Task: estimate the DFT (LDA) result for Pt8Al (space group No. 139) (uniaxial strain ∥ [001]: -1%).
Answer: average DOS within approximately ±0.2 eV of the Fermi level 0.879 states/eV per atom, strain-induced change in total energy 0.696 meV per atom and uniaxial tensile stress (negative in compression) -1.521 GPa

Q: What does hybrid DFT (HSE06) give for Cs3K2AuBi2 (space group No. 166)?
A: The calculated band gap E_g is 0.92 eV.